{"compound": "α-cristobalite SiO2(101) with 4.9 F per nm²", "system": "ligand transfer F* + CH3OH → OCH3* + HF, which hands OCH3 to a top Si atom (originally bonded to 3 O and 1 F), 1.63 nm² cell", "method": "r2SCAN+rVV10", "Bader charge of the reacting Si atom at the transition state [e]": 3.36, "Bader charge of the reacting F atom at the transition state [e]": -0.80, "Bader charge of the reacting H atom at the transition state [e]": 0.68, "Bader charge of the reacting O atom at the transition state [e]": -1.36}
{"compound": "step AlCl(ad) + H(ad) → HCl(ad) + Al(ad) on the Rh (100) facet", "method": "rev-vdW-DF2", "remark": "this method missed its lab check; freeing the products takes more than this barrier; only an estimate, as no saddle converged; a reactant or product has no intact minimum", "energy barrier measured from the isolated adsorbed reactants [eV]": 1.81}
{"compound": "Mo(acac) + O → Mo + CH3C(O)2CHC(CH3)O, all species adsorbed, on Mo(111)", "system": "acac: acetylacetonate", "method": "optB88-vdW//rev-vdW-DF2", "remark": "the same calculation in rev-vdW-DF2 missed its lab check; the saddle is only one stage's, and another may be higher; DFT didn't follow the whole path", "energy barrier measured from the isolated adsorbed reactants [eV]": 1.60}
{"compound": "Ba/Zr co-doped CaTiO3 perovskite (1 Ba replacing Ca and 1 Zr replacing Ti per 8 f.u.)", "system": "one quasirandom arrangement, vanishing stress tensor, sp. gr. P1", "method": "r2SCAN+rVV10", "remark": "not checked against measurements", "effective number of nearest neighbors around Ba": 11.6, "maximum displacement of barium atoms from their ideal sites [Å]": 0.08, "average distance from Ti to its bonded neighbors [Å]": 1.936, "d_min of Ti bonds [Å]": 1.810, "effective number of nearest neighbors around Ti": 5.4, "maximum displacement of titanium atoms from their ideal sites [Å]": 0.22}
{"compound": "the aqueous oxidation of the Si-Ge bond of Si(GeH3)2(OH)-GeH3 (a cluster model of SiGe) by H2O2 with F⁻", "system": "3 further explicit waters, etchant at 1 mol/L, its parts already together, multistep oxidation", "method": "ωB97M-V/SMD//B3LYP-D4", "remark": "this method missed its lab check", "electronic energy of the reactant complex relative to the isolated reactants [kJ/mol]": -50.3, "Eel(TS1) − Eel(separated reactants) for Si–O bond formation with H transfer [kJ/mol]": 10.2, "ΔEel(separated reactants → intermediate adduct) [kJ/mol]": -1.5, "electronic energy of transition state 2 with respect to the isolated reactants, Ge-O formation, Si-Ge cleavage, O-O cleavage and H transfer [kJ/mol]": 32.8, "electronic energy ΔE of the product complex referenced to the free reactants [kJ/mol]": -491.8}
{"compound": "clean (111) surface of iridium", "system": "band of the O-H stretch of weakly hydrogen-bonded OH bonded to two Ir (one mode per cell) at the reacting site after the step H2O → OH* + H* (H2O dissociates at a bond to H), 1.0 nm² per periodic cell", "method": "DFT (PBEsol)", "remark": "such values missed their lab check in r2SCAN+rVV10; the product may have lower forms", "harmonic frequency [cm-1]": 3412}
{"compound": "clean (110) surface of tungsten", "system": "O atom (bonded to S, and to W of the surface) of intact adsorbed MeSO3H, coverage 0.88 × 10¹⁴ cm⁻²", "method": "PBEsol ΔSCF on r2SCAN+rVV10 geometries", "remark": "not checked against measurements; at best metastable, as a reacted form is lower", "core-level O 1s binding-energy shift (relative to O bonded to S in gaseous MeSO3H, 1.43 Å from its heavy neighbour, after adding the adsorbate-free surface's work function) [eV]": -0.97}
{"compound": "w-aluminium nitride", "system": "B_Al-Si_Al complex, charge 0, spin 1/2, about C1 symmetry, nucleus: Al with 4 N at 1.88 to 1.94 Å and 1 B at 2.46 Å, 2.46 Å from the atom with the most spin", "method": "r2SCAN on HSE06 geometries", "remark": "the isotropic part lacks core polarization", "isotropic component of the aluminum-27 hyperfine interaction [MHz]": -11.6, "²⁷Al dipolar hyperfine coupling b (A∥ = a_iso + 2b) [MHz]": 6.13}
{"compound": "Ag (metallic silver)", "space_group": "#225", "system": "Cd substituting for Ag at the (111) coherent twin boundary", "method": "PBEsol on rescaled r2SCAN geometries (VASP)", "remark": "not checked against measurements", "E_seg at the site nearest the fault plane, negative for binding [eV]": -0.016}
{"compound": "gaseous ZnC11H23NO, the monomer of Zn2(C9H18NO)2(Et)2 (C9H18NO has SMILES CC1(C)CCCC(C)(C)N1[O-])", "system": "from the crystal with space group P-1, 1 formula unit per primitive cell, an ordered model of a disordered crystal", "method": "rev-vdW-DF2", "dipole moment μ [D]": 1.44, "lowest harmonic frequency ω_min [cm-1]": 14}
{"compound": "intermediate (IM) on the aqueous-phase pathway for Ga–N bond breaking by HCl in the Ga(OH)F(H2O)-NHGa(OH)2(H2O) cluster model of GaN", "system": "3 further explicit waters, etchant at 1 mol/L, its parts already together, a path on which the metal first binds the new group; at this point: with the bond whole and a new group other than water on the metal", "method": "ωB97M-V/SMD//B3LYP-D4", "Ga-N Wiberg bond order (bond to the leaving group)": 0.55, "intrinsic atomic orbital partial charge on the central gallium atom [e]": 1.26, "IAO charge on the leaving N [e]": -0.95, "Wiberg bond index of the newly formed Ga–Cl bond": 0.85}
{"compound": "2H-MoS2 (P63/mmc) containing 2.3×10²¹ cm⁻³ substitutional Te_S defects (6.25% of S sites)", "system": "bulk layered compound, periodic impurities in the neutral charge state, lattice vectors from r2SCAN+rVV10 before doping, SOC off", "method": "r2SCAN on r2SCAN+rVV10 geometries", "remark": "not checked against measurements", "K conduction valley energy referenced to the CBM in the undoped host [eV]": 0.064, "doping-induced change in the separation of the K conduction valley from the CB minimum [eV]": 0.142}
{"compound": "the reaction Si2H6* + F* → SiH3SiH2* + HF* on Si/Ti-terminated Ti5Si3(0001)", "method": "rev-vdW-DF2", "remark": "this method missed its lab check; the program warned about an electronic state; a much lower path may exist", "energy barrier measured from the isolated adsorbed reactants [eV]": 2.93}
{"compound": "zinc-blende GeSi", "space_group": "F-43m", "system": "Ni on Ge's site", "method": "r2SCAN with HSE06 band edges", "remark": "unreliable, as a larger cell changes the relaxation energy greatly; this method missed its lab check on levels", "lattice relaxation energy for electron capture by the 0 charge state [eV]": 0.16}
{"compound": "Ga2O3 in the amorphous state", "system": "O atom (bonded to 3 Ga at 1.86 to 1.87 Å), pristine structure from quench run 5", "method": "LAK on r2SCAN geometries", "remark": "such values missed their lab check; a learned potential made the glass", "NQCC C_Q for ¹⁷O [MHz]": 5.21}
{"compound": "AlF3 (aluminium trifluoride)", "system": "aluminum recoil atom, α-AlF3, CN = 6 (F), 176 atoms, 0 K, knock-on along the Miller–Bravais direction [0.3 0.7 -1 0.59], 9° from the closest bond, miss distance 0.3 Å to the F atom 1.8 Å in front, one MD run with 67.5 eV PKA energy", "method": "r2SCAN molecular dynamics", "kinetic energy of the primary knock-on atom at 406.86 fs [eV]": 0.12, "kinetic energy of the primary knock-on atom at 609.67 fs [eV]": 0.19}